Computed values

crystal	symmetry	case	theory	remark	dimensionless Huang–Rhys coupling constant S for the defect relaxing in charge state -1 from its charge 0 geometry
α-quartz silica	#154	silicon monovacancy, overall spin moment 0 μB when the defect charge is 0, 1 μB when it is -1, metastable arrangement when it is -1	HSE06	a lower electronic state was found; one charge is never the lowest (negative U); one vibration describes it poorly; from an extrapolated curve; such values missed their lab check	200